Calculated properties

| Compound | Functional | Remark | Static relative permittivity εr |
|---|---|---|---|
| amorphous 55In2O3·45SnO2 | r2SCAN | a learned potential made the glass | 15.0 |
| amorphous 70SnO2·30ZnO | r2SCAN | a learned potential made the glass | 14.1 |